Calculated properties

Germanium incorporated on the aluminum sublattice (GeAl) in Ba$_2$CaAl$_2$As$_4$ (space group P$\bar{1}$, no. 2) (1 in 8) was studied in PBEsol (remark: doubtful), where its substitution energy equals 1.25 eV.
Within BLYP, a neutral copper vacancy (VCu) (13-fold site) in TaCu$_3$ (space group P4/mmm, no. 123) (32-atom cell, Cu-rich) (remark: doubtful: it includes the strain energy of another functional's geometry) is found to have a formation energy of 0.70 eV.
A (101)-oriented surface of NiAuSn$_4$ (space group P4/mmm, no. 123) (3.7 Å film) was studied in BEEF-vdW, where its density of states within about 0.2 eV of the Fermi level equals 0.659 states/eV per atom.
The neutral point defect V_Se in a sheet of AgSeO₃ (20-atom host supercell, chemical potentials taken from the elemental phases) was studied in PBEsol, where its formation energy equals 4.37 eV.